{"compound": "zinc selenide (110)/hexagonal silicon nitride (10-10) heterojunction", "method": "r2SCAN+rVV10 with HSE06 band edges", "valence offset (film less substrate) [eV]": 0.85, "conduction offset (film less substrate) [eV]": -2.60}
{"compound": "indium phosphide (100)/strontium titanate (100) heterojunction", "method": "r2SCAN+rVV10 with HSE06 band edges", "valence offset (film less substrate) [eV]": 2.63, "conduction offset (film less substrate) [eV]": 0.68}
{"compound": "ScNiSb(110)/hexagonal silicon nitride (11-20) heterojunction", "method": "r2SCAN+rVV10 with HSE06 band edges", "valence offset (film less substrate) [eV]": 2.45, "conduction offset (film less substrate) [eV]": -2.98}
{"compound": "rhombohedral gallium oxide (10-11)/Na2HgO2(001) heterojunction", "method": "r2SCAN+rVV10 with HSE06 band edges", "valence offset (film less substrate) [eV]": -2.43, "conduction offset (film less substrate) [eV]": -0.59}
{"compound": "iridium triphosphide (100)/lanthanum oxychloride (001) heterojunction", "method": "r2SCAN+rVV10 with HSE06 band edges", "valence offset (film less substrate) [eV]": 2.89, "conduction offset (film less substrate) [eV]": -2.01}
{"compound": "hafnium triselenide (001)/potassium tantalate (100) heterojunction", "method": "r2SCAN+rVV10 with HSE06 band edges", "valence offset (film less substrate) [eV]": 0.23, "conduction offset (film less substrate) [eV]": -2.37}
{"compound": "silver aluminum telluride (110)/silver indium selenide (110) heterojunction", "method": "r2SCAN+rVV10 with dielectric-dependent hybrid r2SCAN band edges", "remark": "not checked against measurements", "valence offset (film less substrate) [eV]": 0.33, "conduction offset (film less substrate) [eV]": 1.57}
{"compound": "barium molybdate (001)/strontium manganite (100) heterojunction", "method": "r2SCAN+rVV10 with HSE06 band edges", "valence offset (film less substrate) [eV]": -1.03, "conduction offset (film less substrate) [eV]": 2.54}
{"compound": "aluminum phosphide (110)/zinc germanium phosphide (110) heterojunction, coincidence cell 4", "method": "HSE", "remark": "this method missed its lab check", "valence offset (film less substrate) [eV]": -0.59, "conduction offset (film less substrate) [eV]": -0.19}
{"compound": "I4/mmm Bi2O2Se(101) on P63mc ZnS(10-10) [4H polytype]", "method": "r2SCAN+rVV10 with HSE06 band edges", "valence offset (film less substrate) [eV]": 0.31}
{"compound": "barium hexafluorostannate (01-12)/potassium sulfate (010) heterojunction", "method": "r2SCAN+rVV10 with HSE06 band edges", "valence offset (film less substrate) [eV]": -2.58, "conduction offset (film less substrate) [eV]": -2.41}
{"compound": "I41/amd TiO2(101) on C2/c LaNbO4(010)", "method": "r2SCAN+rVV10 with HSE06 band edges", "valence offset (film less substrate) [eV]": 0.36, "conduction offset (film less substrate) [eV]": -1.31}